DFT results

Mn5Co3 (space group Cmmm, no. 65), (1 0 0) face, Mn2Co2 termination above Mn3Co by r²SCAN => work function Φ 4.44 eV
cubic SrFeO3, (1 1 0) face, a half-occupied layer of O termination above SrFeO by r²SCAN => work function Φ 5.77 eV
NiAs-type AlAs, (10-10) face, As termination above 2 Al by r²SCAN => work function Φ 5.42 eV
Y3CoSi3 (space group C2/m, no. 12), (0 0 1) face, YSi termination above YSi by r²SCAN => work function Φ 2.98 eV
TiAuGa2 (space group P4/mmm, no. 123), (0 0 1) face, 2 Ga termination above TiAu by r²SCAN => work function Φ 4.74 eV
Ir4Ge3Si (space group Pm, no. 6), (1 0 0) face, Ge termination above 2 Ir and Ge by r²SCAN => work function Φ 4.88 eV
Co2TiGa (space group Fm-3m), (111) surface, ending in Ti over Co by r²SCAN => work function Φ 3.12 eV
Sc2HfAlC (space group P4/mmm), (101) surface, ending in half a plane of ScHf over ScAlC by r²SCAN => work function Φ 3.17 eV
BiInO2 (space group P6_3/mmc, no. 194), (0001) face, a half-occupied layer of Bi termination above O by r²SCAN => work function Φ 3.45 eV
C40 NbSi2 (space group P6_222, no. 180), (10-10) face, Nb termination above 2 Si by r²SCAN => work function Φ 3.52 eV; vs measured: NbSi2 (P6222): work function = 4.34 eV
Cu2HgSnS4 (space group I-42m, no. 121), (1 0 1) face, Hg termination above S by r²SCAN => work function Φ 5.64 eV
Ta5GeB2 (space group I4/mcm, no. 140), (1 1 0) face, a half-occupied layer of Ta termination above Ta2Ge2 by r²SCAN => work function Φ 4.00 eV